PW91 run on TiHfCN (space group R3m), neutral Hf vacancy, 28-atom cell finished: near-Fermi-level density of states (DOS, window half-width ≈ 0.4 eV) = 0.197 states/eV per atom
rev-vdW-DF2 run on ZrPtSe3Te (space group P3m1), neutral Se-on-Pt antisite, 24-atom cell (remark: doubtful: the average over energy may be far from the value at the Fermi level itself, and can even change the other way) finished: near-Fermi-level density of states (DOS, window half-width ≈ 0.4 eV) = 0.259 states/eV per atom
DFT-PBE run on Co4 Mo1 Nb1 (space group F-43m, #216) finished: near-Fermi-level density of states (DOS, window half-width ≈ 0.4 eV) = 1.679 states/eV per atom
PBE+D3(BJ) run on Br1 Cu2 Se1 (space group R3m, #160) finished: near-Fermi-level density of states (DOS, window half-width ≈ 0.4 eV) = 0.520 states/eV per atom